crystal; symmetry; case; method; remark; result
FeB-type YNi; Pnma; r2SCAN structure, axes b < c < a; r²SCAN with spin–orbit coupling + Boltzmann transport with a constant relaxation time; "the same calculation in r2SCAN missed its lab check on Hall coefficients for a constant mean free path; a component's sign depends on the scattering that is assumed; so anisotropic that a polycrystal's value can lie far from the mean"; "ordinary weak-field Hall coefficient at 295 K (negative if electron-like) (field along a) 2.24 ×10⁻¹⁰ m³/C; ordinary weak-field Hall coefficient at 295 K (negative if electron-like) (field along b) -1.43 ×10⁻¹⁰ m³/C; ordinary weak-field Hall coefficient at 295 K (negative if electron-like) (field along c) 3.21 ×10⁻¹⁰ m³/C; ordinary weak-field Hall coefficient at 295 K (negative if electron-like) (averaged over directions) 1.34 ×10⁻¹⁰ m³/C"
CsCl-type CaHg; Pm-3m; r2SCAN structure; r²SCAN + Boltzmann transport with a constant mean free path; "this method missed its lab check; the mean Hall coefficient's sign depends on the scattering that is assumed; the bands' parts of the mean Hall coefficient nearly cancel, so unequal scattering could change even its sign"; ordinary weak-field Hall coefficient at 295 K (negative if electron-like) 0.370 ×10⁻¹⁰ m³/C
B2 YAu; Pm-3m; r2SCAN structure; r²SCAN with spin–orbit coupling + Boltzmann transport with a constant relaxation time; the same calculation in r2SCAN missed its lab check on Hall coefficients for a constant mean free path; ordinary weak-field Hall coefficient at 295 K (negative if electron-like) 0.522 ×10⁻¹⁰ m³/C
B33 ZrNi; Cmcm; r2SCAN structure, axes a < c < b; r²SCAN with spin–orbit coupling + Boltzmann transport with a constant mean free path; "the same calculation in r2SCAN missed its lab check; the lattice has imaginary phonons at 295 K in one or more functionals; a component's sign depends on the scattering that is assumed"; "ordinary weak-field Hall coefficient at 295 K (negative if electron-like) (field along a) 0.242 ×10⁻¹⁰ m³/C; ordinary weak-field Hall coefficient at 295 K (negative if electron-like) (field along b) 0.798 ×10⁻¹⁰ m³/C; ordinary weak-field Hall coefficient at 295 K (negative if electron-like) (field along c) -1.93 ×10⁻¹⁰ m³/C; ordinary weak-field Hall coefficient at 295 K (negative if electron-like) (averaged over directions) -0.297 ×10⁻¹⁰ m³/C"
rocksalt SnAs; Fm3̄m; geometry optimized at the r²SCAN level; LAK + Boltzmann transport with a constant relaxation time; the same calculation in r2SCAN missed its lab check on Hall coefficients for a constant mean free path; ordinary weak-field Hall coefficient at 295 K (negative if electron-like) -2.02 ×10⁻¹⁰ m³/C
Na₃Hg₂ intermetallic; P4₂/mnm; geometry optimized at the r²SCAN level; HSE06 + Boltzmann transport with a constant relaxation time; "the same calculation in r2SCAN missed its lab check on Hall coefficients for a constant mean free path; so anisotropic that a polycrystal's value can lie far from the mean"; "ordinary weak-field Hall coefficient at 295 K (negative if electron-like) (field along a) 0.485 ×10⁻¹⁰ m³/C; ordinary weak-field Hall coefficient at 295 K (negative if electron-like) (field along c) -12.9 ×10⁻¹⁰ m³/C; ordinary weak-field Hall coefficient at 295 K (negative if electron-like) (averaged over directions) -3.98 ×10⁻¹⁰ m³/C"
AuTe₂I; Pmma; relaxed using the r2SCAN functional, b the shortest axis and a the longest; r²SCAN + Boltzmann transport with a constant mean free path; "this method missed its lab check; without dispersion, so weakly bound layers or chains may lie too far apart; its Fermi surface is small, so slight doping could change this greatly; so anisotropic that a polycrystal's value can lie far from the mean"; "ordinary weak-field Hall coefficient at 295 K (negative if electron-like) (field along a) 94.3 ×10⁻¹⁰ m³/C; ordinary weak-field Hall coefficient at 295 K (negative if electron-like) (field along b) -442 ×10⁻¹⁰ m³/C; ordinary weak-field Hall coefficient at 295 K (negative if electron-like) (field along c) -103 ×10⁻¹⁰ m³/C; ordinary weak-field Hall coefficient at 295 K (negative if electron-like) (averaged over directions) -150 ×10⁻¹⁰ m³/C"
Mg₃Pt intermetallic; P6₃/mmc; geometry optimized at the r²SCAN level; PBEsol + Boltzmann transport with a constant relaxation time; "the same calculation in r2SCAN missed its lab check on Hall coefficients for a constant mean free path; a component's sign depends on the scattering that is assumed"; "ordinary weak-field Hall coefficient at 295 K (negative if electron-like) (field along a) 0.777 ×10⁻¹⁰ m³/C; ordinary weak-field Hall coefficient at 295 K (negative if electron-like) (field along c) 2.25 ×10⁻¹⁰ m³/C; ordinary weak-field Hall coefficient at 295 K (negative if electron-like) (averaged over directions) 1.27 ×10⁻¹⁰ m³/C"
C40 TaSi2; P6222; r2SCAN structure; PBEsol + Boltzmann transport with a constant mean free path; "the same calculation in r2SCAN missed its lab check; the mean Hall coefficient's sign depends on the scattering that is assumed"; "ordinary weak-field Hall coefficient at 295 K (negative if electron-like) (field along a) 1.23 ×10⁻¹⁰ m³/C; ordinary weak-field Hall coefficient at 295 K (negative if electron-like) (field along c) 4.72 ×10⁻¹⁰ m³/C; ordinary weak-field Hall coefficient at 295 K (negative if electron-like) (averaged over directions) 2.40 ×10⁻¹⁰ m³/C"
yttrium osmium boride (YOsB₂); Pnma; at the r2SCAN equilibrium geometry, lattice constants ordered b < a < c; r²SCAN with spin–orbit coupling + Boltzmann transport with a constant mean free path; "the same calculation in r2SCAN missed its lab check; a component's sign depends on the scattering that is assumed"; "ordinary weak-field Hall coefficient at 295 K (negative if electron-like) (field along a) -9.82 ×10⁻¹⁰ m³/C; ordinary weak-field Hall coefficient at 295 K (negative if electron-like) (field along b) 13.5 ×10⁻¹⁰ m³/C; ordinary weak-field Hall coefficient at 295 K (negative if electron-like) (field along c) -2.76 ×10⁻¹⁰ m³/C; ordinary weak-field Hall coefficient at 295 K (negative if electron-like) (averaged over directions) 0.302 ×10⁻¹⁰ m³/C"
hexagonal ZrRuP; -; geometry optimized at the r²SCAN level; HSE06 + Boltzmann transport with a constant relaxation time; "the same calculation in r2SCAN missed its lab check on Hall coefficients for a constant mean free path; a component's sign depends on the scattering that is assumed; so anisotropic that a polycrystal's value can lie far from the mean"; "ordinary weak-field Hall coefficient at 295 K (negative if electron-like) (field along a) 2.00 ×10⁻¹⁰ m³/C; ordinary weak-field Hall coefficient at 295 K (negative if electron-like) (field along c) 14.4 ×10⁻¹⁰ m³/C; ordinary weak-field Hall coefficient at 295 K (negative if electron-like) (averaged over directions) 6.15 ×10⁻¹⁰ m³/C"
LaHg3; P63/mmc; r2SCAN structure; r²SCAN + Boltzmann transport with a constant relaxation time; "this method missed its lab check on Hall coefficients for a constant mean free path; the mean Hall coefficient's sign depends on the scattering that is assumed"; "ordinary weak-field Hall coefficient at 295 K (negative if electron-like) (field along a) -1.66 ×10⁻¹⁰ m³/C; ordinary weak-field Hall coefficient at 295 K (negative if electron-like) (field along c) -0.960 ×10⁻¹⁰ m³/C; ordinary weak-field Hall coefficient at 295 K (negative if electron-like) (averaged over directions) -1.43 ×10⁻¹⁰ m³/C"
Hf₃Nb₂Ga₃ intermetallic; P6₃/mcm; geometry optimized at the r²SCAN level; PBEsol + Boltzmann transport with a constant relaxation time; "the same calculation in r2SCAN missed its lab check on Hall coefficients for a constant mean free path; a component's sign depends on the scattering that is assumed"; "ordinary weak-field Hall coefficient at 295 K (negative if electron-like) (field along a) -4.63 ×10⁻¹⁰ m³/C; ordinary weak-field Hall coefficient at 295 K (negative if electron-like) (field along c) 4.88 ×10⁻¹⁰ m³/C; ordinary weak-field Hall coefficient at 295 K (negative if electron-like) (averaged over directions) -1.46 ×10⁻¹⁰ m³/C"
barium magnesium iridium germanide (Ba₂MgIr₄Ge₄); Cmcm; at the r2SCAN equilibrium geometry, lattice constants ordered b < a < c; HSE06 + Boltzmann transport with a constant relaxation time; "the same calculation in r2SCAN missed its lab check on Hall coefficients for a constant mean free path; a component's sign depends on the scattering that is assumed; so anisotropic that a polycrystal's value can lie far from the mean"; "ordinary weak-field Hall coefficient at 295 K (negative if electron-like) (field along a) 0.097 ×10⁻¹⁰ m³/C; ordinary weak-field Hall coefficient at 295 K (negative if electron-like) (field along b) -3.77 ×10⁻¹⁰ m³/C; ordinary weak-field Hall coefficient at 295 K (negative if electron-like) (field along c) 10.8 ×10⁻¹⁰ m³/C; ordinary weak-field Hall coefficient at 295 K (negative if electron-like) (averaged over directions) 2.38 ×10⁻¹⁰ m³/C"
LuRhIn; Pnma; r2SCAN structure, axes b < a < c; PBEsol + Boltzmann transport with a constant mean free path; "the same calculation in r2SCAN missed its lab check; so anisotropic that a polycrystal's value can lie far from the mean"; "ordinary weak-field Hall coefficient at 295 K (negative if electron-like) (field along a) 4.22 ×10⁻¹⁰ m³/C; ordinary weak-field Hall coefficient at 295 K (negative if electron-like) (field along b) 2.56 ×10⁻¹⁰ m³/C; ordinary weak-field Hall coefficient at 295 K (negative if electron-like) (field along c) 2.39 ×10⁻¹⁰ m³/C; ordinary weak-field Hall coefficient at 295 K (negative if electron-like) (averaged over directions) 3.06 ×10⁻¹⁰ m³/C"
LuRuB4; Pbam; r2SCAN structure, axes c < a < b; r²SCAN with spin–orbit coupling + Boltzmann transport with a constant mean free path; the same calculation in r2SCAN missed its lab check; "ordinary weak-field Hall coefficient at 295 K (negative if electron-like) (field along a) -5.59 ×10⁻¹⁰ m³/C; ordinary weak-field Hall coefficient at 295 K (negative if electron-like) (field along b) -7.05 ×10⁻¹⁰ m³/C; ordinary weak-field Hall coefficient at 295 K (negative if electron-like) (field along c) -5.67 ×10⁻¹⁰ m³/C; ordinary weak-field Hall coefficient at 295 K (negative if electron-like) (averaged over directions) -6.10 ×10⁻¹⁰ m³/C"